Computed values

Crystal, Symmetry, Case, expt., Method, Remark, Result
ZrSiS, P4/nmm, "Cl substituting for S, 1 in 8", -, MACE-MPA-0 (machine-learned potential), -, substitution energy E_sub 0.9 eV
zirconium carbosulfide MAX phase, P6₃/mmc, "(112̄0) facet, 6.8 Å film", -, r²SCAN+rVV10, -, workfunction 3.3 eV
VMnAlB2, Amm2, -, -, PBEsol, -, heat of formation -0.6 eV per atom
Au₂P₂Pb, Cmcm, -, -, r²SCAN, doubtful: it includes the strain energy of another functional's geometry, heat of formation -0.2 eV per atom
KNa4Ba, P-6m2, "neutral Na-on-K antisite, 36-atom cell, from the pure elements", -, PET-OMAD-S (machine-learned potential), -, ΔEf 0.1 eV
MnP-type platinum monogermanide, -, "(1 0 0) facet, 11.6 Å film", -, r²SCAN, doubtful: it includes the strain energy of another functional's geometry, surface formation energy 1.5 J/m2
vacancy-ordered double perovskite cesium hexaiodostannate, -, "(1 1 1) facet, 13.3 Å film", "Cs2SnI6 (Fm-3m): ionisation energy 5.92 eV (approximate value, X-ray photoelectron spectroscopy)", r²SCAN, -, ionization energy 5.9 eV
zinc-blende tantalum monocarbide, -, "(1 1 0) facet, 17.0 Å film", TaC (phase not stated): mean surface energy 1.29 J/m² (1373 K), PET-OMAD-S (machine-learned potential), -, surface formation energy 2.5 J/m2
wurtzite aluminum arsenide, P6₃mc, "Ge(Al) defect, 1 in 24", -, PBEsol, -, substitution energy E_sub 1.6 eV
Cd4Zn2Se3Te3, Cm, -, -, LDA, -, shear modulus (VRH average) 18.47 GPa; polycrystalline Young's modulus (Hill) 49.67 GPa
C₃NTi₄, Pm3̄m, "Zr(Ti) defect (next to 4 C and 2 N), 1 in 16", -, PBEsol, -, density of electronic states g(E) within roughly 0.4 eV on either side of the Fermi level 0.240 states/eV per atom
Al₃Ir, R3̄m, "(112̄0) facet, 5.8 Å film", -, PBEsol, doubtful, density of electronic states g(E) within roughly 0.2 eV on either side of the Fermi level 0.481 states/eV per atom
γ-gallium(II) selenide, -, "two-dimensional structure, 4 layers", GaSe (phase not stated): electron affinity 3.35 eV, HSE06@PBE, doubtful, CBM depth below vacuum 3.8 eV
FeBiI, Pmn21, "(100) surface, 9.3 Å film", -, PBE, -, density of electronic states g(E) within roughly 0.2 eV on either side of the Fermi level 0.832 states/eV per atom; spin polarization near the Fermi level -42.01 %; maximum spin magnetic moment on a single atom 2.618 Bohr magnetons
AgPt, P4/mmm, -, -, PBE, -, shear modulus (VRH average) 26.64 GPa; polycrystalline Young's modulus (Hill) 75.33 GPa; polycrystalline Poisson's ratio ν (Hill average) 0.414; aggregate compressional wave velocity VP 3.461 km s⁻¹; vt (polycrystal) 1.328 km s⁻¹; ΘD (elastic) 175.6 K
Pd₃Pt₂, C2/m, "(1 0 0) facet, 8.1 Å film", -, EAM (force field), -, surface formation energy 2.0 J/m2